First-principles data

Q: What does LAK give for Sc2BiSbO8 [Cmmm] (remark: doubtful: it includes the strain energy of another functional's geometry)?
A: The enthalpy of formation is -2.4 eV per atom.

Q: What does PBEsol give for CaMnOS [Cmc2_1] (remark: not the ground state)?
A: The enthalpy of formation is -1.8 eV per atom.

Task: estimate the SevenNet-l3i5 (machine-learned potential) result for HgAl2Ga2Sb4Te [Pm].
Answer: enthalpy of formation -0.2 eV per atom

Q: What does HSE06 give for Nb2VC2 [P4/mbm]?
A: The enthalpy of formation is -0.4 eV per atom.

Task: estimate the PBEsol result for VFe2Pt2 [C2/m] (remark: doubtful).
Answer: enthalpy of formation -0.3 eV per atom

Task: estimate the LDA result for Ag2HgGeS3Se [Cm] (remark: doubtful: it includes the strain energy of another functional's geometry).
Answer: enthalpy of formation -0.2 eV per atom

Task: estimate the MS1 result for Ti4AlN3 [P63/mmc] (remark: doubtful: it includes the strain energy of another functional's geometry).
Answer: enthalpy of formation -1.5 eV per atom

Task: estimate the PET-OMAD-S+D3(BJ) (machine-learned potential) result for KInBr3 [R3].
Answer: enthalpy of formation -1.4 eV per atom

Task: estimate the SevenNet-0 (machine-learned potential) result for Ge3C2 [Imm2].
Answer: enthalpy of formation 0.5 eV per atom

Task: estimate the PBEsol result for Mg2Pd5Ag4Au [Cm].
Answer: enthalpy of formation -0.3 eV per atom

Q: What does MACE-MPA-0 (machine-learned potential) give for RbO4Br [Pnma]?
A: The enthalpy of formation is -0.6 eV per atom.

Task: estimate the r²SCAN+rVV10 result for NbFeGe [Pnma] (remark: doubtful: it includes the strain energy of another functional's geometry).
Answer: enthalpy of formation -0.2 eV per atom

Task: estimate the BLYP result for Ti4NbRu5 [P4/mmm] (remark: doubtful: it includes the strain energy of another functional's geometry).
Answer: enthalpy of formation -0.7 eV per atom

Task: estimate the PBEsol result for FrLiHgSe2 [I-4m2].
Answer: enthalpy of formation -0.9 eV per atom

Task: estimate the revTPSS result for barium hexafluorohafnate (BaHfF6) [Cmme] (remark: doubtful: it includes the strain energy of another functional's geometry).
Answer: enthalpy of formation -3.9 eV per atom

Task: estimate the PBEsol result for Y6AlTe2 [P-62m].
Answer: enthalpy of formation -0.7 eV per atom